Calculated properties

KMoSbO5 in P2_1/c; r²SCAN; phonon cut-off frequency ν_max: 962 cm^-1; highest zone-centre LO frequency: 962 cm^-1; mean phonon frequency: 330 cm^-1; Debye temperature Θ_D based on the mean phonon frequency ⟨ω⟩: 633 K; width of the largest phonon bandgap: 80 cm^-1; zero-point vibrational energy: 61.4 meV atom⁻¹